Calculated properties

monoclinic KSnClI2 (P21/m) by rVV10 -> density 4.161 g/cm³, mean distance to the nearest neighbour 2.945 Å, lattice constant a 8.905 Å, lattice constant b 4.711 Å, lattice constant c 8.908 Å, β of the conventional cell 107.3 °
cubic Rb2RuBr6 (Fm-3m) by DFT-r2SCAN -> density 4.343 g/cm³, mean distance to the nearest neighbour 2.764 Å, lattice constant a 10.47 Å, mean distance from the Rb site to its 12 nearest neighbours 3.705 Å
tetragonal Pt2Cu2InSn (I4mm) by DFT-r2SCAN -> density 12.41 g/cm³, mean distance to the nearest neighbour 2.645 Å, lattice constant a 3.776 Å, lattice constant c 14.09 Å, mean distance from the Pt site to its 9 nearest neighbours 2.690 Å
Pt4Se3S (I-42m) by DFT-r2SCAN -> density 10.43 g/cm³, mean distance to the nearest neighbour 2.384 Å, lattice constant a 5.126 Å, lattice constant c 12.71 Å, mean distance from S to its 4 nearest neighbours 2.361 Å, mean distance from Se to its 4 nearest neighbours 2.428 Å
trigonal BaAl2SnO6 (P-3m1) by r2SCAN+D3(BJ) -> density 5.333 g/cm³, mean distance to the nearest neighbour 1.933 Å, lattice constant a 3.530 Å, lattice constant c 11.71 Å, mean distance from the Ba site to its 6 nearest neighbours 2.587 Å
orthorhombic Sn3PbSe2Te2 (Fmm2) by DFT-r2SCAN -> density 6.463 g/cm³, mean distance to the nearest neighbour 2.959 Å, lattice constant a 8.767 Å, lattice constant b 12.48 Å, lattice constant c 9.172 Å, mean distance from Pb to its 6 nearest neighbours 3.173 Å
KLi3AgNBr2 (R3m) by DFT-r2SCAN -> density 3.531 g/cm³, mean distance to the nearest neighbour 2.400 Å, lattice constant a 4.107 Å, lattice constant c 32.98 Å, mean distance from Li to its nearest neighbour 2.067 Å, mean distance from Ag to its nearest neighbour 2.375 Å
Zn3Si (Pmm2) by DFT-PBEsol -> density 6.319 g/cm³, mean distance to the nearest neighbour 2.613 Å, lattice constant a 2.801 Å, lattice constant b 4.757 Å, lattice constant c 4.422 Å, mean distance from the Zn site to its 12 nearest neighbours 2.760 Å
tetragonal Ti2InSi (P4/mmm) by DFT-r2SCAN -> density 5.970 g/cm³, mean distance to the nearest neighbour 2.726 Å, lattice constant a 2.881 Å, lattice constant c 7.996 Å, mean distance from the Si site to its 12 nearest neighbours 2.743 Å
tetragonal Y4Ir2AgAuC2 (I4/mmm) by DFT-r2SCAN -> density 9.193 g/cm³, mean distance to the nearest neighbour 2.402 Å, lattice constant a 7.091 Å, lattice constant c 7.679 Å, mean distance from Au to its 22 nearest neighbours 3.608 Å, mean distance from Ag to its 22 nearest neighbours 3.608 Å
monoclinic BaSr5Ni2O8 (C2) by DFT-HSE06 -> density 5.323 g/cm³, mean distance to the nearest neighbour 2.191 Å, lattice constant a 11.33 Å, lattice constant b 7.566 Å, lattice constant c 6.746 Å, β of the conventional cell 117.7 °
Mn5Ir (C2/m) by DFT-PBEsol (remark: not the ground state) -> density 11.60 g/cm³, mean distance to the nearest neighbour 2.434 Å, lattice constant a 8.275 Å, lattice constant b 2.535 Å, lattice constant c 7.017 Å, β of the conventional cell 114.8 °
trigonal SrTiP2O8 (P-3) by DFT-PBEsol -> density 3.570 g/cm³, mean distance to the nearest neighbour 1.672 Å, lattice constant a 4.992 Å, lattice constant c 7.014 Å, mean distance from the Ti site to its 6 nearest neighbours 1.929 Å; vs measured: SrTiP2O8 (C2/c): density 3.492 g/cm³ (single crystal, 298 K, X-ray density, single-crystal X-ray diffraction)
triclinic AlClBr2 (P1) by r2SCAN+D3(BJ) -> density 3.595 g/cm³, mean distance to the nearest neighbour 2.411 Å, lattice constant a 6.146 Å, lattice constant b 6.223 Å, lattice constant c 6.505 Å, mean distance from the Al site to its 6 nearest neighbours 2.441 Å
orthorhombic H5NI2 (Imm2) by HSE06+D3 -> density 2.850 g/cm³, mean distance to the nearest neighbour 1.360 Å, lattice constant a 6.374 Å, lattice constant b 6.347 Å, lattice constant c 7.858 Å, mean distance from the I site to its first shell of neighbours 2.028 Å
InGaAsSb (Cc) by DFT-r2SCAN -> density 5.553 g/cm³, mean distance to the nearest neighbour 2.566 Å, lattice constant a 8.671 Å, lattice constant b 8.670 Å, lattice constant c 7.424 Å, β of the conventional cell 125.2 °
monoclinic Na6Al2As3P (Cm) by DFT-r2SCAN -> density 2.622 g/cm³, mean distance to the nearest neighbour 2.677 Å, lattice constant a 15.13 Å, lattice constant b 6.121 Å, lattice constant c 6.861 Å, β of the conventional cell 116.8 °
AlInW2O8 (P-3m1) by DFT-HSE06 -> density 5.181 g/cm³, mean distance to the nearest neighbour 1.881 Å, lattice constant a 5.584 Å, lattice constant c 7.567 Å, mean distance from the Al site to its 6 nearest neighbours 1.890 Å
rhombohedral Y4S (R-3m) by DFT-r2SCAN -> density 4.362 g/cm³, mean distance to the nearest neighbour 3.102 Å, lattice constant a 3.723 Å, lattice constant c 36.88 Å, mean distance from the Y site to its first shell of neighbours 3.500 Å
monoclinic La3Tl2Al (C2/m) by DFT-r2SCAN -> density 7.773 g/cm³, mean distance to the nearest neighbour 3.381 Å, mean distance from Al to its 8 nearest neighbours 3.386 Å
tetragonal KGaGeSe4 (I-4) by DFT-r2SCAN -> density 3.948 g/cm³, mean distance to the nearest neighbour 2.500 Å, lattice constant a 6.928 Å, lattice constant c 8.715 Å, mean distance from Se to its 2 nearest neighbours 2.401 Å; vs measured: KGaGeSe4 (monoclinic): density 4.136 g/cm³ (from X-ray cell)
tetragonal TiNi5P (P4/mmm) by DFT-r2SCAN -> density 7.646 g/cm³, mean distance to the nearest neighbour 2.320 Å, lattice constant a 3.598 Å, lattice constant c 6.247 Å, mean distance from the Ni site to its first shell of neighbours 2.420 Å
tetragonal Ru2CuAl (P4/mmm) by DFT-r2SCAN -> density 9.416 g/cm³, mean distance to the nearest neighbour 2.559 Å, lattice constant a 4.157 Å, lattice constant c 2.986 Å, mean distance from the Ru site to its 12 nearest neighbours 2.686 Å
zinc-blende SiGe, +0.75% axial strain in the [110] direction by DFT-r2SCAN -> density 3.908 g/cm³, mean distance to the nearest neighbour 2.401 Å, shortest distance from Si to its first shell of neighbours 2.401 Å, longest distance from Si to its first shell of neighbours 2.407 Å, mean transverse strain -0.139 %